Computed values

formula, space group, system, functional, result
monoclinic Ga2O3, -, "Ge–Fe complex (Ge(Ga)–Fe(Ga)), charge 0, spin 2, on the Ga site with 4 O at a mean 1.84 Å and the Ga site with 6 O at a mean 2.00 Å, about C1 symmetry", DD-PBE0 on HSE06 geometries, net spin on all the Fe atoms 3.71 electrons; net spin on all the Ga atoms 0.02 electrons; net spin on all the Ge atoms 0.00 electrons; net spin on all the O atoms 0.27 electrons
wurtzite GaN, "P63mc, No. 186", "In–Fe complex (In(Ga)–Fe(Ga)), charge 0, spin 5/2, about Cs symmetry", PBEsol on HSE06 geometries, net spin on all the Fe atoms 3.82 electrons; net spin on all the Ga atoms 0.17 electrons; net spin on all the In atoms 0.01 electrons; net spin on all the N atoms 1.00 electrons